Within hybrid DFT (HSE06), a silicon dopant on a nitrogen site (Si$_\text{N}$) in wurtzite aluminum nitride (lowest formation energy configuration for each q) (remark: not checked against measurements) is found to have a ΔE^f (q = 0, hydrostatic, ΔV/V$_0$ = -1.5%) of 360 meV, a ΔE^f (q = 0, hydrostatic, ΔV/V$_0$ = +1.5%) of -353 meV, an E$_{form}$(ε$_{biax}$ = -2%) − E$_{form}$(ε$_{biax}$ = 0), (001) plane, q = 0 of 594 meV, an E$_{form}$(ε$_{biax}$ = +2%) − E$_{form}$(ε$_{biax}$ = 0), (001) plane, q = 0 of -815 meV, a change in defect formation energy at -1% strain under uniaxial stress along [100] for charge state 0, most favorable orientation of 54 meV and a change in defect formation energy at +1% strain under uniaxial stress along [100] for charge state 0, most favorable orientation of -155 meV.
Within hybrid DFT (HSE06), N on O's site next to Sn on Ga's site in InGaZnO4 in P2/m (with its cations ordered, in its lowest form at each charge) (remark: not checked against measurements) is found to have a ΔE^f (q = 0, hydrostatic, ΔV/V$_0$ = -1.5%) of 154 meV, a ΔE^f (q = 0, hydrostatic, ΔV/V$_0$ = +1.5%) of -149 meV, an E$_{form}$(ε$_{biax}$ = -2%) − E$_{form}$(ε$_{biax}$ = 0), (001) plane, q = 0 of 102 meV, an E$_{form}$(ε$_{biax}$ = +2%) − E$_{form}$(ε$_{biax}$ = 0), (001) plane, q = 0 of -34 meV, a ΔE^f (q = 0, σ ∥ [100], ε = -1%) of 5 meV and a ΔE^f (q = 0, σ ∥ [100], ε = +1%) of -3 meV.
Within hybrid DFT (HSE06), interstitial H next to interstitial N in monoclinic HfO2 in P21/c (in its lowest form at each charge) (remark: not checked against measurements) is found to have a ΔE$_f$ (q = +2, E$_F$ = E$_{VBM}$) at a hydrostatic volume change ΔV/V$_0$ = -1.5% of 90 meV, a ΔE$_f$ (q = +2, E$_F$ = E$_{VBM}$) at a hydrostatic volume change ΔV/V$_0$ = +1.5% of -118 meV, a formation enthalpy change of the defect in charge state +2 with -2% equibiaxial strain in the (001) plane, Fermi energy at the valence-band edge of 199 meV, a formation enthalpy change of the defect in charge state +2 with +2% equibiaxial strain in the (001) plane, Fermi energy at the valence-band edge of -249 meV, a strain-induced shift in formation energy for charge state q = +2 with E$_F$ at the valence band maximum, uniaxial stress along [100], ε = -1% of -2 meV and a strain-induced shift in formation energy for charge state q = +2 with E$_F$ at the valence band maximum, uniaxial stress along [100], ε = +1% of -4 meV.
A vanadium dopant on a ruthenium site in B2 ruthenium aluminide in Pm$\bar{3}$m was studied in DFT-PBEsol (remark: not checked against measurements), where its change in defect formation energy at -1.5% volumetric strain under hydrostatic deformation equals 40 meV, its change in defect formation energy at +1.5% volumetric strain under hydrostatic deformation equals -41 meV, its ΔE$_f$ at -2% biaxial strain in the (001) plane equals 28 meV, its ΔE$_f$ at +2% biaxial strain in the (001) plane equals -85 meV, its strain-induced shift in formation energy, uniaxial stress along [100], ε = -1% equals 7 meV and its strain-induced shift in formation energy, uniaxial stress along [100], ε = +1% equals -13 meV.
Within hybrid DFT (HSE06), interstitial Mn in diamond cubic Si in Fd-3m (in its lowest form at each charge) is found to have a ΔE$_f$ (q = +2, E$_F$ = E$_{VBM}$) at a hydrostatic volume change ΔV/V$_0$ = -1.5% of 102 meV, a ΔE$_f$ (q = +2, E$_F$ = E$_{VBM}$) at a hydrostatic volume change ΔV/V$_0$ = +1.5% of -98 meV, a strain-induced change in formation energy of the defect in charge state +2 with the Fermi level at the valence band maximum, most favourable orientation, (001) biaxial strain of -2% of 359 meV, a strain-induced change in formation energy of the defect in charge state +2 with the Fermi level at the valence band maximum, most favourable orientation, (001) biaxial strain of +2% of 170 meV, a change in defect formation energy at -1% strain under uniaxial stress along [110] for charge state +2, most favorable orientation, Fermi level at the VBM of 187 meV and a change in defect formation energy at +1% strain under uniaxial stress along [110] for charge state +2, most favorable orientation, Fermi level at the VBM of 40 meV.
Sb on Zr's site in monoclinic ZrO2 in P21/c (in its lowest form at each charge) was studied in hybrid DFT (HSE06) (remark: not checked against measurements), where its ΔE$_f$ (q = -1, E$_F$ = E$_{VBM}$) at a hydrostatic volume change ΔV/V$_0$ = -1.5% equals 188 meV, its ΔE$_f$ (q = -1, E$_F$ = E$_{VBM}$) at a hydrostatic volume change ΔV/V$_0$ = +1.5% equals -174 meV, its formation enthalpy change of the defect in charge state -1 with -2% equibiaxial strain in the (001) plane, Fermi energy at the valence-band edge equals 339 meV, its formation enthalpy change of the defect in charge state -1 with +2% equibiaxial strain in the (001) plane, Fermi energy at the valence-band edge equals -334 meV, its strain-induced shift in formation energy for charge state q = -1 with E$_F$ at the valence band maximum, uniaxial stress along [100], ε = -1% equals 88 meV and its strain-induced shift in formation energy for charge state q = -1 with E$_F$ at the valence band maximum, uniaxial stress along [100], ε = +1% equals -91 meV.
A pair made of a hydrogen interstitial defect and a hafnium monovacancy (H$_\text{i}$–V$_\text{Hf}$) in ordered Hf$_{0.5}$Zr$_{0.5}$O$_2$ in Pc (ordered phase of the alloy, minimum-energy defect configuration at each q) was studied in hybrid DFT (HSE06) (remark: not checked against measurements), where its ΔE$_f$ (q = -3, E$_F$ = E$_{VBM}$) at a hydrostatic volume change ΔV/V$_0$ = -1.5% equals 139 meV, its ΔE$_f$ (q = -3, E$_F$ = E$_{VBM}$) at a hydrostatic volume change ΔV/V$_0$ = +1.5% equals -142 meV, its formation enthalpy change of the defect in charge state -3 with -2% equibiaxial strain in the (001) plane, Fermi energy at the valence-band edge equals 35 meV, its formation enthalpy change of the defect in charge state -3 with +2% equibiaxial strain in the (001) plane, Fermi energy at the valence-band edge equals -178 meV, its strain-induced shift in formation energy for charge state q = -3 with E$_F$ at the valence band maximum, uniaxial stress along [100], ε = -1% equals -34 meV and its strain-induced shift in formation energy for charge state q = -3 with E$_F$ at the valence band maximum, uniaxial stress along [100], ε = +1% equals 22 meV.
Within hybrid DFT (HSE06), a germanium dopant on a nitrogen site (Ge$_\text{N}$) in beta-silicon nitride (lowest formation energy configuration for each q) (remark: not checked against measurements) is found to have a ΔE$_f$ (q = +3, E$_F$ = E$_{VBM}$) at a hydrostatic volume change ΔV/V$_0$ = -1.5% of 76 meV, a ΔE$_f$ (q = +3, E$_F$ = E$_{VBM}$) at a hydrostatic volume change ΔV/V$_0$ = +1.5% of -90 meV, a formation enthalpy change of the defect in charge state +3 with -2% equibiaxial strain in the (001) plane, Fermi energy at the valence-band edge of 542 meV, a formation enthalpy change of the defect in charge state +3 with +2% equibiaxial strain in the (001) plane, Fermi energy at the valence-band edge of -645 meV, a change in defect formation energy at -1% strain under uniaxial stress along [100] for charge state +3, most favorable orientation, Fermi level at the VBM of 31 meV and a change in defect formation energy at +1% strain under uniaxial stress along [100] for charge state +3, most favorable orientation, Fermi level at the VBM of -132 meV.
Within hybrid DFT (HSE06), a hydrogen interstitial defect (H$_\text{i}$) in zinc blende indium(III) phosphide in F$\bar{4}$3m (lowest formation energy configuration for each q) is found to have a ΔE$_f$ (q = -1, E$_F$ = E$_{VBM}$) at a hydrostatic volume change ΔV/V$_0$ = -1.5% of 5 meV, a strain-induced change in formation energy of the defect in charge state -1 with the Fermi level at the valence band maximum, most favourable orientation, (001) biaxial strain of -2% of -65 meV and a change in defect formation energy at -1% strain under uniaxial stress along [110] for charge state -1, most favorable orientation, Fermi level at the VBM of -59 meV.
Within hybrid DFT (HSE06), an arsenic dopant on an aluminum site (As$_\text{Al}$) in alpha-aluminium oxide in R$\bar{3}$c (lowest formation energy configuration for each q) (remark: not checked against measurements) is found to have a ΔE^f (q = 0, hydrostatic, ΔV/V$_0$ = -1.5%) of 226 meV, a ΔE^f (q = 0, hydrostatic, ΔV/V$_0$ = +1.5%) of -220 meV, an E$_{form}$(ε$_{biax}$ = -2%) − E$_{form}$(ε$_{biax}$ = 0), (001) plane, q = 0 of 540 meV, an E$_{form}$(ε$_{biax}$ = +2%) − E$_{form}$(ε$_{biax}$ = 0), (001) plane, q = 0 of -557 meV, a ΔE^f (q = 0, σ ∥ [100], ε = -1%) of 93 meV and a ΔE^f (q = 0, σ ∥ [100], ε = +1%) of -102 meV.
A pair made of a hydrogen interstitial defect and a substitutional arsenic atom (H$_\text{i}$–As$_\text{C}$) in diamond (carbon) (lowest formation energy configuration for each q) was studied in hybrid DFT (HSE06) (remark: the pair may not be bound), where its ΔE$_f$ (q = +1, E$_F$ = E$_{VBM}$) at a hydrostatic volume change ΔV/V$_0$ = -1.5% equals 701 meV, its ΔE$_f$ (q = +1, E$_F$ = E$_{VBM}$) at a hydrostatic volume change ΔV/V$_0$ = +1.5% equals -684 meV, its strain-induced change in formation energy of the defect in charge state +1 with the Fermi level at the valence band maximum, most favourable orientation, (001) biaxial strain of -2% equals 1638 meV, its strain-induced change in formation energy of the defect in charge state +1 with the Fermi level at the valence band maximum, most favourable orientation, (001) biaxial strain of +2% equals -1414 meV, its change in defect formation energy at -1% strain under uniaxial stress along [110] for charge state +1, most favorable orientation, Fermi level at the VBM equals 359 meV and its change in defect formation energy at +1% strain under uniaxial stress along [110] for charge state +1, most favorable orientation, Fermi level at the VBM equals -470 meV.
Within DFT-PBEsol, a tin dopant on a nickel site (Sn$_\text{Ni}$) in CaF2-type nickel disilicide (remark: not checked against measurements) is found to have a change in defect formation energy at -1.5% volumetric strain under hydrostatic deformation of 399 meV, a change in defect formation energy at +1.5% volumetric strain under hydrostatic deformation of -387 meV, a ΔE$_f$ at -2% biaxial strain in the (001) plane of 425 meV, a ΔE$_f$ at +2% biaxial strain in the (001) plane of -145 meV, a strain-induced shift in formation energy, uniaxial stress along [100], ε = -1% of 61 meV and a strain-induced shift in formation energy, uniaxial stress along [100], ε = +1% of -28 meV.
Within hybrid DFT (HSE06), a chromium dopant on a gallium site (Cr$_\text{Ga}$) in wurtzite gallium(III) nitride in P6$_3$mc (lowest formation energy configuration for each q) (remark: not checked against measurements) is found to have a ΔE$_f$ (q = -1, E$_F$ = E$_{VBM}$) at a hydrostatic volume change ΔV/V$_0$ = -1.5% of 81 meV, a ΔE$_f$ (q = -1, E$_F$ = E$_{VBM}$) at a hydrostatic volume change ΔV/V$_0$ = +1.5% of -81 meV, a formation enthalpy change of the defect in charge state -1 with -2% equibiaxial strain in the (001) plane, Fermi energy at the valence-band edge of 146 meV, a formation enthalpy change of the defect in charge state -1 with +2% equibiaxial strain in the (001) plane, Fermi energy at the valence-band edge of -333 meV, a change in defect formation energy at -1% strain under uniaxial stress along [100] for charge state -1, most favorable orientation, Fermi level at the VBM of -14 meV and a change in defect formation energy at +1% strain under uniaxial stress along [100] for charge state -1, most favorable orientation, Fermi level at the VBM of -73 meV.
A substitutional manganese atom (Mn$_\text{Rh}$) in fcc metallic rhodium was studied in DFT-PBEsol (remark: this method missed its lab check), where its change in defect formation energy at -1.5% volumetric strain under hydrostatic deformation equals -43 meV, its change in defect formation energy at +1.5% volumetric strain under hydrostatic deformation equals 36 meV, its ΔE$_f$ at -2% biaxial strain in the (111) plane equals -104 meV, its ΔE$_f$ at +2% biaxial strain in the (111) plane equals 52 meV, its strain-induced shift in formation energy, uniaxial stress along [100], ε = -1% equals -12 meV and its strain-induced shift in formation energy, uniaxial stress along [100], ε = +1% equals 8 meV.
A manganese dopant on a silicon site (Mn$_\text{Si}$) in 4H-silicon carbide (lowest formation energy configuration for each q) was studied in hybrid DFT (HSE06) (remark: not checked against measurements), where its ΔE$_f$ (q = +1, E$_F$ = E$_{VBM}$) at a hydrostatic volume change ΔV/V$_0$ = -1.5% equals 28 meV, its ΔE$_f$ (q = +1, E$_F$ = E$_{VBM}$) at a hydrostatic volume change ΔV/V$_0$ = +1.5% equals -30 meV, its formation enthalpy change of the defect in charge state +1 with -2% equibiaxial strain in the (001) plane, Fermi energy at the valence-band edge equals 133 meV, its formation enthalpy change of the defect in charge state +1 with +2% equibiaxial strain in the (001) plane, Fermi energy at the valence-band edge equals -6 meV, its strain-induced shift in formation energy for charge state q = +1 with E$_F$ at the valence band maximum, uniaxial stress along [100], ε = -1% equals 79 meV and its strain-induced shift in formation energy for charge state q = +1 with E$_F$ at the valence band maximum, uniaxial stress along [100], ε = +1% equals 18 meV.
Within DFT-PBEsol, Cd on Al's site in L12 Al3Sc in Pm-3m (remark: not checked against measurements) is found to have a change in defect formation energy at -1.5% volumetric strain under hydrostatic deformation of 44 meV, a change in defect formation energy at +1.5% volumetric strain under hydrostatic deformation of -42 meV, an E$_f$(ε) − E$_f$(0) for biaxial strain ε = -2% in the (001) plane, most favorable orientation of 83 meV, an E$_f$(ε) − E$_f$(0) for biaxial strain ε = +2% in the (001) plane, most favorable orientation of -103 meV, a change in defect formation energy at -1% strain under uniaxial stress along [100], most favorable orientation of 10 meV and a change in defect formation energy at +1% strain under uniaxial stress along [100], most favorable orientation of -22 meV.
A pair made of a hydrogen interstitial defect and a silicon monovacancy (H$_\text{i}$–V$_\text{Si}$) in zinc blende Si$_{0.5}$Ge$_{0.5}$ (ordered phase of the alloy, minimum-energy defect configuration at each q) was studied in hybrid DFT (HSE06) (remark: not checked against measurements), where its ΔE^f (q = 0, hydrostatic, ΔV/V$_0$ = -1.5%) equals -63 meV, its ΔE^f (q = 0, hydrostatic, ΔV/V$_0$ = +1.5%) equals 43 meV, its strain-induced change in formation energy of the defect in charge state 0, most favourable orientation, (001) biaxial strain of -2% equals -380 meV, its strain-induced change in formation energy of the defect in charge state 0, most favourable orientation, (001) biaxial strain of +2% equals -60 meV, its change in defect formation energy at -1% strain under uniaxial stress along [110] for charge state 0, most favorable orientation equals -160 meV and its change in defect formation energy at +1% strain under uniaxial stress along [110] for charge state 0, most favorable orientation equals -25 meV.
A hafnium dopant on a germanium site (Hf$_\text{Ge}$) in alpha-quartz germanium oxide in P3$_1$21 (lowest formation energy configuration for each q) was studied in hybrid DFT (HSE06) (remark: the supercell may bias an open shell's anisotropy; not checked against measurements), where its ΔE$_f$ (q = +1, E$_F$ = E$_{VBM}$) at a hydrostatic volume change ΔV/V$_0$ = -1.5% equals 53 meV, its ΔE$_f$ (q = +1, E$_F$ = E$_{VBM}$) at a hydrostatic volume change ΔV/V$_0$ = +1.5% equals -54 meV, its formation enthalpy change of the defect in charge state +1 with -2% equibiaxial strain in the (001) plane, Fermi energy at the valence-band edge equals 103 meV, its formation enthalpy change of the defect in charge state +1 with +2% equibiaxial strain in the (001) plane, Fermi energy at the valence-band edge equals -97 meV, its change in defect formation energy at -1% strain under uniaxial stress along [100] for charge state +1, most favorable orientation, Fermi level at the VBM equals -18 meV and its change in defect formation energy at +1% strain under uniaxial stress along [100] for charge state +1, most favorable orientation, Fermi level at the VBM equals -37 meV.
A phosphorus dopant on a tantalum site (P$_\text{Ta}$) in θ-tantalum mononitride was studied in DFT-PBEsol (remark: not checked against measurements), where its change in defect formation energy at -1.5% volumetric strain under hydrostatic deformation equals -28 meV, its change in defect formation energy at +1.5% volumetric strain under hydrostatic deformation equals 5 meV, its ΔE$_f$ at -2% biaxial strain in the (001) plane equals -216 meV, its ΔE$_f$ at +2% biaxial strain in the (001) plane equals -49 meV, its change in defect formation energy at -1% strain under uniaxial stress along [100], most favorable orientation equals -35 meV and its change in defect formation energy at +1% strain under uniaxial stress along [100], most favorable orientation equals -6 meV.
Within hybrid DFT (HSE06), a hydrogen interstitial defect (H$_\text{i}$) in diamond-cubic germanium (lowest formation energy configuration for each q) is found to have a ΔE$_f$ (q = +1, E$_F$ = E$_{VBM}$) at a hydrostatic volume change ΔV/V$_0$ = -1.5% of 86 meV, a ΔE$_f$ (q = +1, E$_F$ = E$_{VBM}$) at a hydrostatic volume change ΔV/V$_0$ = +1.5% of -83 meV, a strain-induced change in formation energy of the defect in charge state +1 with the Fermi level at the valence band maximum, most favourable orientation, (001) biaxial strain of -2% of 248 meV, a strain-induced change in formation energy of the defect in charge state +1 with the Fermi level at the valence band maximum, most favourable orientation, (001) biaxial strain of +2% of 31 meV, a change in defect formation energy at -1% strain under uniaxial stress along [110] for charge state +1, most favorable orientation, Fermi level at the VBM of 90 meV and a change in defect formation energy at +1% strain under uniaxial stress along [110] for charge state +1, most favorable orientation, Fermi level at the VBM of -7 meV.
Within hybrid DFT (HSE06), Li on Ga's site next to Li on Ga's site in beta-Ga2O3 in C2/m (in its lowest form at each charge) (remark: the pair may not be bound; the supercell may bias an open shell's anisotropy; not checked against measurements) is found to have a ΔE$_f$ (q = -3, E$_F$ = E$_{VBM}$) at a hydrostatic volume change ΔV/V$_0$ = -1.5% of 90 meV, a ΔE$_f$ (q = -3, E$_F$ = E$_{VBM}$) at a hydrostatic volume change ΔV/V$_0$ = +1.5% of -109 meV, a formation enthalpy change of the defect in charge state -3 with -2% equibiaxial strain in the (001) plane, Fermi energy at the valence-band edge of 138 meV, a formation enthalpy change of the defect in charge state -3 with +2% equibiaxial strain in the (001) plane, Fermi energy at the valence-band edge of -565 meV, a strain-induced shift in formation energy for charge state q = -3 with E$_F$ at the valence band maximum, uniaxial stress along [100], ε = -1% of 28 meV and a strain-induced shift in formation energy for charge state q = -3 with E$_F$ at the valence band maximum, uniaxial stress along [100], ε = +1% of -40 meV.
Within hybrid DFT (HSE06), a mercury dopant on a magnesium site (Hg$_\text{Mg}$) in rock salt magnesia (lowest formation energy configuration for each q) (remark: the supercell may bias an open shell's anisotropy; not checked against measurements) is found to have a ΔE$_f$ (q = +2, E$_F$ = E$_{VBM}$) at a hydrostatic volume change ΔV/V$_0$ = -1.5% of 181 meV, a ΔE$_f$ (q = +2, E$_F$ = E$_{VBM}$) at a hydrostatic volume change ΔV/V$_0$ = +1.5% of -175 meV, a strain-induced change in formation energy of the defect in charge state +2 with the Fermi level at the valence band maximum, most favourable orientation, (001) biaxial strain of -2% of 448 meV, a strain-induced change in formation energy of the defect in charge state +2 with the Fermi level at the valence band maximum, most favourable orientation, (001) biaxial strain of +2% of -242 meV, a change in defect formation energy at -1% strain under uniaxial stress along [110] for charge state +2, most favorable orientation, Fermi level at the VBM of 142 meV and a change in defect formation energy at +1% strain under uniaxial stress along [110] for charge state +2, most favorable orientation, Fermi level at the VBM of 15 meV.
A tin dopant on a gallium site (Sn$_\text{Ga}$) in zinc blende gallium(III) arsenide (lowest formation energy configuration for each q) was studied in hybrid DFT (HSE06), where its ΔE$_f$ (q = +1, E$_F$ = E$_{VBM}$) at a hydrostatic volume change ΔV/V$_0$ = -1.5% equals 82 meV, its ΔE$_f$ (q = +1, E$_F$ = E$_{VBM}$) at a hydrostatic volume change ΔV/V$_0$ = +1.5% equals -78 meV, its formation enthalpy change of the defect in charge state +1 with -2% equibiaxial strain in the (001) plane, Fermi energy at the valence-band edge equals 207 meV, its formation enthalpy change of the defect in charge state +1 with +2% equibiaxial strain in the (001) plane, Fermi energy at the valence-band edge equals 18 meV, its strain-induced shift in formation energy for charge state q = +1 with E$_F$ at the valence band maximum, uniaxial stress along [110], ε = -1% equals 90 meV and its strain-induced shift in formation energy for charge state q = +1 with E$_F$ at the valence band maximum, uniaxial stress along [110], ε = +1% equals 4 meV.
A vacancy of O next to a vacancy of O in cubic Sc2O3 in Ia-3 (in its lowest form at each charge) was studied in hybrid DFT (HSE06) (remark: not checked against measurements), where its ΔE^f (q = 0, hydrostatic, ΔV/V$_0$ = -1.5%) equals -6 meV, its ΔE^f (q = 0, hydrostatic, ΔV/V$_0$ = +1.5%) equals -6 meV, its strain-induced change in formation energy of the defect in charge state 0, most favourable orientation, (001) biaxial strain of -2% equals -65 meV, its strain-induced change in formation energy of the defect in charge state 0, most favourable orientation, (001) biaxial strain of +2% equals -42 meV, its change in defect formation energy at -1% strain under uniaxial stress along [110] for charge state 0, most favorable orientation equals -15 meV and its change in defect formation energy at +1% strain under uniaxial stress along [110] for charge state 0, most favorable orientation equals -20 meV.
A technetium dopant on a silicon site (Tc$_\text{Si}$) in low quartz (silicon dioxide) (lowest formation energy configuration for each q) was studied in hybrid DFT (HSE06) (remark: the spin is unsure; the supercell may bias an open shell's anisotropy; not checked against measurements), where its ΔE^f (q = 0, hydrostatic, ΔV/V$_0$ = -1.5%) equals 38 meV, its ΔE^f (q = 0, hydrostatic, ΔV/V$_0$ = +1.5%) equals -36 meV, its E$_{form}$(ε$_{biax}$ = -2%) − E$_{form}$(ε$_{biax}$ = 0), (001) plane, q = 0 equals 42 meV, its E$_{form}$(ε$_{biax}$ = +2%) − E$_{form}$(ε$_{biax}$ = 0), (001) plane, q = 0 equals -33 meV, its change in defect formation energy at -1% strain under uniaxial stress along [100] for charge state 0, most favorable orientation equals 4 meV and its change in defect formation energy at +1% strain under uniaxial stress along [100] for charge state 0, most favorable orientation equals -12 meV.
Within hybrid DFT (HSE06), a gallium monovacancy (V$_\text{Ga}$) in zinc blende gallium(III) phosphide in F$\bar{4}$3m (lowest formation energy configuration for each q) (remark: not checked against measurements) is found to have a ΔE$_f$ (q = -1, E$_F$ = E$_{VBM}$) at a hydrostatic volume change ΔV/V$_0$ = -1.5% of -80 meV, a ΔE$_f$ (q = -1, E$_F$ = E$_{VBM}$) at a hydrostatic volume change ΔV/V$_0$ = +1.5% of 55 meV, a strain-induced change in formation energy of the defect in charge state -1 with the Fermi level at the valence band maximum, most favourable orientation, (001) biaxial strain of +2% of -141 meV, a change in defect formation energy at -1% strain under uniaxial stress along [110] for charge state -1, most favorable orientation, Fermi level at the VBM of -102 meV and a change in defect formation energy at +1% strain under uniaxial stress along [110] for charge state -1, most favorable orientation, Fermi level at the VBM of -53 meV.